Within r2SCAN+rVV10, cadmium manganese telluride (Cd₃MnTe₄) [Pmm2] is found to have a bulk modulus of 43 GPa.
intermetallic BaMgBi₂ [I4/mmm] was studied in r2SCAN+rVV10, where its bulk modulus equals 35 GPa.
Within r2SCAN meta-GGA, ZrAl2 [Cmmm] is found to have a bulk modulus of 109 GPa.
Within r2SCAN meta-GGA, cobalt titanium sulfide (CoTi₂S₄) [C2/m] is found to have a bulk modulus of 83 GPa.
iridium sulfide (Ir₃S₈) [R-3] was studied in r2SCAN meta-GGA, where its bulk modulus equals 124 GPa.
Within r2SCAN+rVV10, rubidium indium telluride (Rb₂InTe₂) [P2₁/c] is found to have a bulk modulus of 14 GPa.
CsPrCdTe3 [Cmcm] was studied in r2SCAN+rVV10, where its bulk modulus equals 20 GPa.
intermetallic RuGa₁₂ [Im-3m] was studied in r2SCAN meta-GGA, where its bulk modulus equals 89 GPa.
sodium silver gallium oxide (NaAgGa₂O₄) [P-3m1] was studied in r2SCAN meta-GGA, where its bulk modulus equals 146 GPa.
lanthanum molybdenum oxide (LaMoO₄) [I4₁/a] was studied in r2SCAN meta-GGA, where its bulk modulus equals 119 GPa.
Within r2SCAN+rVV10, gold tin fluoride (Au₂SnF₈) [P-1] is found to have a bulk modulus of 35 GPa.
Within r2SCAN+rVV10, thallium dodecahydro-closo-dodecaborate (Tl₂B₁₂H₁₂) [Fm-3] is found to have a bulk modulus of 18 GPa.
Within r2SCAN+U, lanthanum iron oxide (La₃FeO₆) [Cmc2₁] is found to have a bulk modulus of 123 GPa.
Within r2SCAN meta-GGA, NaBa3Ti5Ta3O21 [Cmc21] is found to have a bulk modulus of 151 GPa.
Within r2SCAN meta-GGA, sulvanite Cu3NbS4 [P-43m] is found to have a bulk modulus of 43 GPa.
Within r2SCAN meta-GGA, NiAs-type PtBi [P63/mmc] is found to have a bulk modulus of 119 GPa.
Within r2SCAN meta-GGA, palladium selenide (Pd₇Se₄) [P2₁2₁2] is found to have a bulk modulus of 120 GPa.
L10 MnIr [P4/mmm] was studied in r2SCAN meta-GGA, where its bulk modulus equals 225 GPa.
Within r2SCAN+U, lithium gadolinium molybdate (LiGdMo₂O₈) [P2/c] is found to have a bulk modulus of 88 GPa.
Within r2SCAN meta-GGA, intermetallic LaAu₈Bi₃ [R3m] is found to have a bulk modulus of 104 GPa.
Within r2SCAN meta-GGA, alpha-NaVO₂ is found to have a bulk modulus of 128 GPa.
CaGe4O9 [C2] was studied in r2SCAN+rVV10, where its bulk modulus equals 131 GPa.
Within DFT (PBEsol), intermetallic Ca₃Ag₄ [R-3] is found to have a bulk modulus of 46 GPa.
ordered MgSn₀.₅Si₀.₅P₂ [I-4] was studied in r2SCAN meta-GGA, where its bulk modulus equals 70 GPa.
Ca3(BO3)2 [R-3c] was studied in r2SCAN meta-GGA, where its bulk modulus equals 97 GPa.
Within r2SCAN+rVV10, tin telluride (Sn₃Te₄) [Pm-3m] is found to have a bulk modulus of 46 GPa.
Within r2SCAN meta-GGA, dysprosium aluminum sulfide (Dy₉Al₅S₂₁) [R3] is found to have a bulk modulus of 69 GPa.
Within r2SCAN meta-GGA, Zn3In2Te6 [R3] is found to have a bulk modulus of 34 GPa.
tantalum nickel carbide (Ta₄Ni₂C) [Fd-3m] was studied in r2SCAN meta-GGA, where its bulk modulus equals 244 GPa.
Within r2SCAN+rVV10, ZnSnAsP [I2₁2₁2₁] is found to have a bulk modulus of 70 GPa.
potassium indium chromium oxide (KInCr₂O₈) [C2/m] was studied in r2SCAN meta-GGA, where its bulk modulus equals 28 GPa.
Within r2SCAN meta-GGA, intermetallic Sr₃CaPt [Cm] is found to have a bulk modulus of 18 GPa.